Computed values

formula; space group; case; functional; remark; result
antiferrodistortive strontium titanium oxide; -; iridium dopant on a titanium site (IrTi), charge 0, spin 1/2, about C1 symmetry, nucleus: O with 1 Ti at 1.94 Å, 1 Ir at 1.97 Å and 2 Sr at 2.67 to 2.70 Å, 1.97 Å from the atom with the most spin, mean of 2 alike; hybrid DFT (HSE06); some of the distortion may be the host's own; Np↑ − Np↓ in the atom's PAW sphere 0.051 electrons
the reaction (CH3)2NNH2* → CH3N(CH2)NH2* + H* on Ru(0001) precovered with 1.9 chd per nm²; -; 1.59 nm² cell, chd: 1,3-cyclohexadiene; harmonic transition-state theory on RPBE//rev-vdW-DF2; "any barrier to entering the layer is left out; may be too fast, as any rise to the separated fragments isn't counted"; base-10 logarithm of the reaction probability per incident gas molecule at 300 °C, if not blocked by the layer -13.0
near-interface B–H complex (B on the Si site) in HfO2/Si(001); -; 3.1 Å into the Si from interface 1, the upper (001) face of Si against HfO2; DFT (r2SCAN); "one site in one model; not checked against measurements"; energy released on binding a free H atom, with the defect in charge state -1 both before and after 1.30 eV
amorphous InZnO_x (In/Zn = 1/5); -; "O atom (bonded to 1 In and 2 Zn; 2.91 Å from the defect) at two interstitial H from a split H2 (charge 0; as one H on metal and a hydroxyl; the metals nearest to either H are Zn at 1.6 Å, Zn at 2.4 Å, Zn at 2.5 Å, In at 2.6 Å and In at 2.7 Å)"; HSE06 on r2SCAN geometries; "such values missed their lab check; a learned potential made the glass; includes a lasting rearrangement of the glass"; ¹⁷O quadrupole coupling constant (C_Q) 5.02 MHz
galena (lead sulphide); -; selenium dopant on a sulfur site (SeS), with the pure elements as reservoirs; r2SCAN+rVV10 with HSE06 band edges; not checked against measurements; "defect formation energy with EF halfway between the VBM and CBM 0.05 eV; defect charge state q (EF at midgap) 0.00 e"
6-cation-layer (01-11) free-standing slab of La2O3 in the hexagonal P-3m1 phase; -; indexed on a 3.9 × 3.9 × 6.1 Å cell, at +2% biaxial strain, bare; r2SCAN+rVV10; not checked against measurements; "cation Bader charge averaged over cation layer 1 on both sides (layer 1 = outermost) 2.07 e; cation Bader charge averaged over cation layer 2 on both sides (layer 1 = outermost) 2.08 e; cation Bader charge averaged over cation layer 3 on both sides (layer 1 = outermost) 2.08 e"
CoSi2(111) without adsorbates, its outer trilayer consisting of one Co plane between two Si planes; -; "Ti atom (in I3Ti; bonded to 3 I, and to 4 Si and 3 Co of the surface) of reacted TiI4 (split into I3Ti (on Co and Si) and I (on Co and Si)), coverage 0.91 per nm²"; r2SCAN ΔSCF on r2SCAN+rVV10 geometries; "not checked against measurements; other products may be lower; less sure for a transition metal in a compound"; "core-level Ti 2p3/2 binding-energy shift (relative to Ti bonded to 4 I in gaseous titanium tetraiodide, after adding the adsorbate-free surface's work function) -3.55 eV; initial-state part of the Ti 2p3/2 shift (relative to Ti bonded to 4 I in gaseous titanium tetraiodide, after adding the adsorbate-free surface's work function) -0.98 eV; final-state (screening) part of the Ti 2p3/2 shift (relative to Ti bonded to 4 I in gaseous titanium tetraiodide, after adding the adsorbate-free surface's work function) -2.57 eV"
hexagonal boron nitride; -; oxygen dopant on a nitrogen site next to hydrogen in an interstitial position (O_{N}–H_{i}), at the measured lattice, charge +1, spin 1/2, about Cs symmetry, nucleus: B with 1 H at 1.35 Å, 2 N at 1.45 Å and 1 O at 1.55 Å, 1.35 Å from the atom with the most spin; r2SCAN on HSE06 geometries; -; "boron-11 quadrupole coupling constant (QCC) -2.15 MHz; net spin within the atom's Voronoi cell 0.048 electrons"
amorphous-phase GeSe; -; reaction Ge-Se + NH3 → Ge-NH2 + H-Se of one molecule with one Ge-Se bond, at one 2.4 Å bond picked as typical, with the attacked Ge bonded to 2 Se and 2 Ge, and the leaving Se to 2 Ge at an angle of 94° to the bond; r2SCAN+rVV10; "this method missed its lab check on reaction energies; a learned potential made the glass; other bonds change too"; "Gibbs free energy of reaction at 25 °C with each gas at 1 bar 1.66 eV; Gibbs free energy of reaction at 400 °C with each gas at 1 bar 2.24 eV; Gibbs free energy of reaction at 900 °C with each gas at 1 bar 2.96 eV"
amorphous GaZnO_x (Ga/Zn = 1/2); -; "O atom (neighbours Ga at 1.77 Å (which has 3 O), Zn at 1.98 Å (4 O), Zn at 2.04 Å (4 O); 3.35 Å from the defect) at an O vacancy (charge +2; the missing O was bonded to 1 Ga and 2 Zn; nearest metals Zn at 1.7 Å, Ga at 2.6 Å, Zn at 3.1 Å, Zn at 3.2 Å and Ga at 3.3 Å)"; DFT (r2SCAN); "such values missed their lab check; a learned potential made the glass"; "¹⁷O quadrupole coupling constant (C_Q) 6.02 MHz; EFG tensor asymmetry 0.26"
wurtzite ZnO; P63mc; N on O's site next to S on O's site, charge +2, C1 symmetry; DFT (r2SCAN); -; "S–N bond length at the defect 1.700 Å; net spin magnetic moment 1 μB"
bixbyite indium sesquioxide; Ia-3, cubic; zirconium dopant on an indium site next to fluorine in an interstitial position (Zr_{In}–F_{i}), in its lowest form at each charge; DFT (r2SCAN); not checked against measurements; "defect relaxation volume for q = 0 5.2 Å³; min. slope of formation energy vs. (001) biaxial tensile strain across orientational variants of the defect, charge 0 -59 meV/%; largest (most positive or least negative) strain derivative of the formation energy among defect orientations, (001) biaxial tension, q = 0 -50 meV/%; strain derivative of the defect formation energy for uniaxial stress along [110] (tensile strain positive), charge state 0, minimum over defect orientations -39 meV/%; strain sensitivity of the defect formation energy under [110] uniaxial tensile stress, signed maximum over orientations (q = 0) 0 meV/%"
β-Si3N4(0001) slab with 6.0 NH2 and 6.0 NH surface sites per nm²; -; "reaction N-Zr(NH2)2(NMe2)* + NH3 → N-Zr(NH2)3* + HNMe2 (co-reactant's ligand exchange; following N-H* + Zr(NMe2)4 → N-Zr(NMe2)3* + HNMe2 and then N-Zr(NMe2)3* + NH3 → N-Zr(NH2)(NMe2)2* + HNMe2 and then N-Zr(NH2)(NMe2)2* + NH3 → N-Zr(NH2)2(NMe2)* + HNMe2; the grafted Zr is bonded to one N, one NH and one NH2 of the surface), 1.50 nm² cell"; r2SCAN+rVV10; not checked against measurements; "overall reaction energy ΔE (isolated reactants → isolated products) 0.24 eV; overall reaction energy at the most favourable site found (isolated reactants → isolated products) 0.18 eV; E(adsorbed products before desorption) − E(separated reactants) -0.30 eV; energy of desorption of the volatile reaction product 0.54 eV"
crystalline Si3Ge (P-4m2) with 3.8×10²⁰ cm⁻³ of Tl impurities at 1.04% Si-site occupancy; -; ordered alloy, periodic array of neutral dopants, site beside 2 Si and 2 Ge, at the undoped r2SCAN lattice, site symmetry mm2, no spin-orbit coupling; LAK on r2SCAN geometries; "not checked against measurements; another form is close in energy, and other methods may prefer it; its carriers are neither clearly free nor bound; the valence band edge is ill-defined"; "energy of the lowest VBM-derived level in the doped crystal relative to the undoped VBM -0.378 eV; spectral weight w of the lowest-lying state split from the VB edge 10 %; energy of the second-lowest VBM-derived level in the doped crystal relative to the undoped VBM -0.277 eV; second-lowest-sublevel spectral weight of the split valence band edge Ev 18 %; shift of the third-lowest valence-band-edge sublevel upon doping 0.146 eV; spectral weight of the third-lowest level into which the valence band edge splits 39 %"
Si3H8(a) → SiH3SiH2SiH2(a) + H(a) on Si-terminated NbSi2(10-12) predosed to a coverage of 6.5 Br atoms/nm²; -; 1.53 nm² cell; harmonic transition-state theory on RPBE//rev-vdW-DF2; "the surface itself rearranges; the layer rearranges into a higher form than its reference, and a lower one may exist; the barrier may be far too high, as the top wasn't joined to the reactant; getting through the layer probably has a higher barrier; no saddle, as the path falls straight to the products"; base-10 logarithm of the reaction probability per incident gas molecule at 300 °C, if not blocked by the layer -16.6
monoclinic gallia; -; aluminum dopant on a gallium site next to a beryllium dopant on a gallium site (AlGa–BeGa), charge 0, spin 1/2, on the Ga site with 4 O at a mean 1.84 Å and the Ga site with 6 O at a mean 2.00 Å, about C1 symmetry, nucleus: Ga with 6 O at 1.94 to 2.09 Å, 4.2 Å from the atom with the most spin; DD-PBE0 on HSE06 geometries; -; "nuclear quadrupole coupling constant (NQCC) of gallium-69 9.62 MHz; net spin within the atom's Voronoi cell 0.000 electrons"
ordered Hf0.5Zr0.5O2; Pc, monoclinic; fluorine dopant on an oxygen site next to a scandium dopant on a hafnium site (FO–ScHf), polar orthorhombic phase, Hf and Zr in alternate (001) planes, charge 0, on the O site with 2 Hf at 2.04 to 2.13 Å and 1 Zr at 2.17 Å; DFT (r2SCAN); "such values missed their lab check, which had only other elements; the frozen core may make Hf's shifts 10 to 20% too large"; initial-state ΔBE(Hf 4f) vs. defect-free crystal (single atom at r = 3.1 Å from defect center) 0.17 eV
protonolysis reaction SiH2Cl2(g) + CH3CH2OH(g) → SiH2ClOCH2CH3(g) + HCl(g); -; -; PBE0-D3(BJ)//ωB97X-D3(BJ); -; reaction enthalpy ΔHr (298 K) -11.0 kJ mol⁻¹
the reaction Si3H8* → SiH3SiH2SiH2* + H* on Si-terminated PtSi(011) (axes b < a < c) precovered with 3.8 CH3 per nm²; -; 1.58 nm² cell; harmonic transition-state theory on RPBE//rev-vdW-DF2; -; log10(k_rev/s⁻¹) at 300 °C, per site at unit coverages -4.2
alpha-quartz germanium oxide; -; fluorine dopant on an oxygen site next to a missing germanium atom (FO–VGe), charge 0, spin 1/2, about C1 symmetry; PBEsol on HSE06 geometries; -; "N↑ − N↓ summed over all F atoms 0.00 electrons; N↑ − N↓ summed over all Ge atoms 0.00 electrons; N↑ − N↓ summed over all O atoms 1.00 electrons"
wet-etch cleavage of the Si-C bond of SiF3-CF3 by HF2⁻ in water (cluster stand-in for an as-deposited or plasma-exposed low-k film); -; 3 further explicit waters, etchant at 1 mol/L, associative path; r2SCAN-D4/SMD//B3LYP-D4; this method missed its lab check; "Gibbs free energy of the first intermediate (adduct) relative to the separated reactants at 25 °C -74.8 kJ mol⁻¹; ΔG‡ of TS2 measured from the separated reactants at 25 °C (Si–F formation with 2 H transfers) -64.4 kJ mol⁻¹; ΔG of the second intermediate vs. separated reactants (adduct, 25 °C) -103.6 kJ mol⁻¹; Gibbs energy of the third transition state relative to the separated reactants (Si-C breaks and 2 H transfers, 25 °C) 0.1 kJ/mol; Gibbs free energy of the product complex relative to the separated reactants at 25 °C -204.6 kJ mol⁻¹"
Pt(CO)_ads → Pt_ads + CO_ads on platinum (111); -; -; harmonic transition-state theory on optB88-vdW//rev-vdW-DF2; the same calculation in rev-vdW-DF2 missed its lab check on barriers; "base-10 logarithm of the forward reaction rate constant in s⁻¹ at 200 °C 6.1; base-10 logarithm of the forward reaction rate constant in s⁻¹ at 300 °C 7.2; base-10 logarithm of the forward reaction rate constant in s⁻¹ at 400 °C 8.0; log10(k_rev/s⁻¹) at 300 °C, per site at unit coverages 10.7"
ordered Ga0.5Al0.5Sb; P-4m2, tetragonal; indium dopant on an aluminum site (InAl), an ordered alloy; DD-RSH-CAM; -; only stable charge state 0.00 e
reaction Ti(CH3)Cl3* → TiCl3* + CH3* on Al-terminated γ-TiAl(110) precovered with 6.6 C2H5 per nm²; -; 1.37 nm² cell; optB88-vdW//rev-vdW-DF2; "the same calculation in rev-vdW-DF2 missed its lab check on clean surfaces' barriers; the barrier may be far too high, as the path may not begin at the reactant's lowest pose; the surface itself rearranges; the layer rearranges into a higher form than its reference, and a lower one may exist; may include a further rebuilding of the surface"; ETS relative to the gas-phase reactant 2.58 eV
H-capped diamond(111), each top C atom bonded to exactly one H; -; ordered monolayer of the alkyne C6H10 (C-H* + R-C≡CH → C-CH=CHR*, R = butyl), 3.65 molecules per nm², 1 per cell; rev-vdW-DF2; not checked against measurements; "monolayer formation energy per molecule from the uncoated substrate and the vapor (negative values favorable) -1.48 eV; area-normalised energy of reaction between the uncoated substrate and the vapour (negative when exothermic) -5.4 eV/nm²"
H segregated at the Σ9 (221)[1-10] symmetric tilt grain boundary in bcc W; -; one solute atom per 0.90 nm²; DFT (PBEsol); only its sign in r2SCAN was checked against measurements; Rice-Wang ΔW_sep per solute, no solute migration to a better surface site after cleavage (< 0 embrittling) -0.57 eV
cleavage of the Ge–O bond by HF in water for the Ge(OH)3-OSiH3 cluster model of oxidized SiGe; -; 6 further explicit waters, etchant at 1 mol/L, associative path; LC-ωPBE-D3(BJ)/SMD//B3LYP-D4; this method missed its lab check; Gibbs free energy of the product complex relative to the separated reactants at 25 °C 29.1 kJ mol⁻¹
Ge(111), with one H on each top Ge atom; -; etch step (*Ge)GeH2Cl → *GeCl + GeH2(g) (GeH2 leaving), 1.25 nm² cell; RPBE//r2SCAN+rVV10; r2SCAN+rVV10 missed its lab check on desorption; reaction energy for infinitely separated products 1.64 eV
amorphous mixed oxide of indium, gallium and zinc in the atomic proportions 2:3:1; -; "O atom (of a hydroxyl; neighbours Ga at 1.85 Å (which has 4 O), Zn at 2.11 Å (5 O); H at 0.980 Å; 0.98 Å from the defect) at interstitial H (charge -1; as a hydroxyl; nearest metals Ga at 2.3 Å, Zn at 2.5 Å, Zn at 2.8 Å, Ga at 2.9 Å and In at 2.9 Å)"; DFT (r2SCAN); "not checked against measurements; a learned potential made the glass; it may ionize in a larger cell; metals trap two of the electrons, and in HSE06 such forms are almost never as stable as charge +1; without the cell's charged background, about 0.2 eV higher per unit of positive charge; with the core hole its sign may differ"; "O 1s binding energy shift in the initial-state approximation, relative to the O mean in the pristine film 0.54 eV; ΔEB(O 1s, initial state) with respect to the same site in the defect-free cell 0.29 eV"
iridium monosilicide; Pnma, orthorhombic; phosphorus diffusing interstitially, at rest P takes a site of Si and pushes that atom out, in the fastest direction, along [010], under 1 bar each of PH3 and H2, as if the solution stayed dilute and no compound formed; PBEsol + harmonic transition-state theory on rescaled r2SCAN geometries and vibrations; "not checked against measurements; the lowest interstitial has a host atom off its site, which may take a high barrier to reach; in the undisturbed crystal it would dissolve less, bind to vacancies more strongly and perhaps move faster; one saddle of the network is mostly a move of host atoms, with an assumed prefactor; one hop wasn't confirmed by a DFT saddle, so a barrier may be higher"; "log₁₀ of the permeability Φ (atoms m⁻¹ s⁻¹) at 100 °C -18.9; log₁₀ of the permeability Φ (atoms m⁻¹ s⁻¹) at 400 °C -0.5; log₁₀ of the permeability Φ (atoms m⁻¹ s⁻¹) at 800 °C 8.1"
Br adsorbed on clean Ag(111), coverage 3.5 nm⁻²; -; reaction HBr(g) → Br(surface) + 1/2 H2(g), 0.86 nm² cell; rev-vdW-DF2//r2SCAN+rVV10; r2SCAN+rVV10 missed its lab check; average reaction energy from zero to this coverage -1.18 eV
bare Mo(110); -; "band of the W-C stretch of C bonded to O and W (mixed with the skeletal bend at C bonded to O and W; 2 modes per cell) at the reacting site after the step W(CO)6 → W(CO)5* + CO*, 1.1 nm² cell"; r2SCAN+rVV10; "such values missed their lab check in r2SCAN+rVV10; the product may have lower forms"; intensity-weighted average harmonic wavenumber 424 cm⁻¹